{"formula": "Sc3Si5", "sg": "P-62m", "case": "(20-21)-oriented surface", "xc": "r2SCAN", "work function φ [eV]": 4.0}
{"formula": "NbSr2O4", "sg": "I4/mmm", "case": "(001)-oriented surface", "xc": "PBEsol", "work function φ [eV]": 2.0}